* amorphous In-Zn oxide (In:Zn = 1:5), O atom (bonded to 1 In and 3 Zn; 2.22 Å from the defect) at an O vacancy (charge 0; the missing O was bonded to 4 Zn; nearest metals Zn at 1.6 Å, Zn at 1.7 Å, Zn at 1.8 Å, Zn at 2.0 Å and Zn at 3.4 Å): LAK on r²SCAN geometries (remark: such values missed their lab check; a learned potential made the glass) ¹⁷O quadrupolar coupling constant C_Q 1.69 MHz
* amorphous In-Ga oxide (In:Ga = 1:1), O atom (bonded to 2 In and 1 Ga; 2.96 Å from the defect) (the lower in coupling of 2 such) at interstitial H (charge -1; as H on metal; nearest metals In at 1.8 Å, In at 2.0 Å, Ga at 3.1 Å, Ga at 3.5 Å and Ga at 3.7 Å): r2SCAN (remark: such values missed their lab check; a learned potential made the glass; usually not the lowest form at this charge; the sign means little, as η is near 1) ¹⁷O quadrupolar coupling constant C_Q 2.86 MHz, electric field gradient asymmetry parameter 0.92
* amorphous indium-gallium oxide (2:1 In:Ga), O atom (bonded to 2 In and 1 Ga; 3.71 Å from the defect) at an O vacancy holding one H (charge -1; as H on metal; the missing O was bonded to 3 In and 1 Ga; nearest metals In at 1.9 Å, Ga at 2.1 Å, In at 2.1 Å, In at 2.6 Å and In at 3.3 Å): r2SCAN (remark: such values missed their lab check; a learned potential made the glass; the structure isn't a minimum in HSE06; it may ionize in a larger cell; metals trap two of the electrons, and in HSE06 such forms are almost never as stable as charge +1) ¹⁷O quadrupolar coupling constant C_Q 5.24 MHz, electric field gradient asymmetry parameter 0.39
* amorphous mixed oxide of indium, gallium and zinc in the atomic proportions 2:1:1, O atom (bonded to 3 In; 3.56 Å from the defect) at an O vacancy with one H 2.1 Å away (charge -1; as H on metal; the missing O was bonded to 2 Ga and 1 Zn; the metals nearest to the vacant site are Ga at 1.6 Å, Zn at 1.9 Å, Ga at 1.9 Å, Ga at 2.7 Å and Zn at 3.4 Å): r2SCAN (remark: such values missed their lab check; a learned potential made the glass; it may ionize in a larger cell; metals trap two of the electrons, and in HSE06 such forms are almost never as stable as charge +1) ¹⁷O quadrupolar coupling constant C_Q 3.79 MHz, electric field gradient asymmetry parameter 0.06
* amorphous In2O3, O atom (bonded to 4 In; 3.36 Å from the defect) at an O vacancy (charge +2; the missing O was bonded to 4 In; nearest metals In at 2.4 Å, In at 2.4 Å, In at 2.4 Å, In at 2.5 Å and In at 3.1 Å): HSE06 on r²SCAN geometries (remark: such values missed their lab check; a learned potential made the glass) ¹⁷O quadrupolar coupling constant C_Q 2.39 MHz
* amorphous In-Ga-Zn oxide (In:Ga:Zn = 2:1:3), O atom (bonded to 3 In and 1 Ga; 3.58 Å from the defect) at interstitial H (charge +1; as a hydroxyl; nearest metals Ga at 2.2 Å, Zn at 2.4 Å, Zn at 2.6 Å, Ga at 2.9 Å and In at 2.9 Å): LAK on r²SCAN geometries (remark: such values missed their lab check; a learned potential made the glass) ¹⁷O quadrupolar coupling constant C_Q 2.12 MHz
* amorphous mixed oxide of indium, gallium and zinc in the atomic proportions 2:3:1, O atom (bonded to 1 In and 3 Ga at 1.86 to 2.31 Å), non-defective cell, melt-quench realization 8: r2SCAN (remark: such values missed their lab check; a learned potential made the glass) ¹⁷O quadrupolar coupling constant C_Q 3.32 MHz, electric field gradient asymmetry parameter 0.36
* amorphous gallium-zinc oxide (5:1 Ga:Zn), O atom (bonded to 3 Ga; 3.21 Å from the defect) at an O vacancy with one H 2.2 Å away (charge -1; as H on metal; the missing O was bonded to 2 Ga and 1 Zn; the metals nearest to the vacant site are Ga at 1.4 Å, Ga at 1.6 Å, Zn at 2.4 Å, Ga at 2.7 Å and Zn at 3.1 Å): LAK on r²SCAN geometries (remark: such values missed their lab check; a learned potential made the glass; metals trap two of the electrons) ¹⁷O quadrupolar coupling constant C_Q 4.73 MHz
* amorphous In-Ga-Zn oxide (In:Ga:Zn = 4:1:1), O atom (bonded to 2 In and 1 Zn at 2.06 to 2.20 Å), defect-free, quenched sample 7: r2SCAN (remark: such values missed their lab check; a learned potential made the glass) ¹⁷O quadrupolar coupling constant C_Q -3.14 MHz, electric field gradient asymmetry parameter 0.86
* amorphous In-Ga-Zn oxide (In:Ga:Zn = 1:1:4), O atom (bonded to 3 Zn at 1.89 to 1.95 Å), defect-free, quenched sample 6: r2SCAN (remark: such values missed their lab check; a learned potential made the glass) ¹⁷O quadrupolar coupling constant C_Q 4.65 MHz, electric field gradient asymmetry parameter 0.72
* amorphous In-Ga-Zn oxide (In:Ga:Zn = 1:3:2), O atom (bonded to 2 In and 1 Ga; 3.83 Å from the defect) at interstitial H (charge +1; as a hydroxyl; nearest metals Ga at 2.4 Å, Zn at 2.6 Å, In at 3.0 Å, Ga at 3.1 Å and Zn at 3.3 Å): LAK on r²SCAN geometries (remark: such values missed their lab check; a learned potential made the glass) ¹⁷O quadrupolar coupling constant C_Q 5.13 MHz
* amorphous mixed oxide of indium, gallium and zinc in the atomic proportions 1:4:1, O atom (bonded to 2 Ga and 1 Zn; 3.84 Å from the defect) at an O vacancy holding one H (charge +1; as H on metal; the missing O was bonded to 1 In and 2 Ga; nearest metals Ga at 1.8 Å, Ga at 1.9 Å, In at 2.4 Å, Ga at 3.2 Å and Ga at 3.5 Å): HSE06 on r²SCAN geometries (remark: such values missed their lab check; a learned potential made the glass) ¹⁷O quadrupolar coupling constant C_Q 5.28 MHz
* amorphous indium-gallium oxide (1:5 In:Ga), O atom (bonded to 3 Ga at 1.84 to 1.89 Å) (the lower in coupling of 2 such), non-defective cell, melt-quench realization 8: HSE06 on r²SCAN geometries (remark: such values missed their lab check; a learned potential made the glass) ¹⁷O quadrupolar coupling constant C_Q 4.68 MHz
* amorphous In-Ga-Zn oxide (In:Ga:Zn = 5:1:6), O atom (bonded to 2 In and 1 Ga at 1.85 to 2.17 Å), defect-free, quenched sample 6: HSE06 on r²SCAN geometries (remark: such values missed their lab check; a learned potential made the glass) ¹⁷O quadrupolar coupling constant C_Q 3.56 MHz
* amorphous mixed oxide of indium, gallium and zinc in the atomic proportions 2:1:2, O atom (bonded to 3 In; 3.47 Å from the defect) at interstitial H (charge +1; as a hydroxyl; nearest metals Zn at 2.5 Å, Zn at 2.6 Å, In at 2.8 Å, In at 2.8 Å and In at 3.2 Å): HSE06 on r²SCAN geometries (remark: such values missed their lab check; a learned potential made the glass; includes a lasting rearrangement of the glass) ¹⁷O quadrupolar coupling constant C_Q 4.87 MHz
* amorphous In-Ga-Zn oxide (In:Ga:Zn = 3:2:1), O atom (of a hydroxyl; neighbours Zn at 2.20 Å (which has 4 O), In at 2.24 Å (6 O), In at 2.26 Å (5 O); H at 0.968 Å; 0.97 Å from the defect) at interstitial H (charge -1; as a hydroxyl; nearest metals In at 2.6 Å, Zn at 2.6 Å, In at 2.7 Å, Ga at 2.8 Å and Ga at 3.0 Å): LAK on r²SCAN geometries (remark: such values missed their lab check; a learned potential made the glass; it may ionize in a larger cell; metals trap two of the electrons, and in HSE06 such forms are almost never as stable as charge +1) ¹⁷O quadrupolar coupling constant C_Q -7.46 MHz, electric field gradient asymmetry parameter 0.37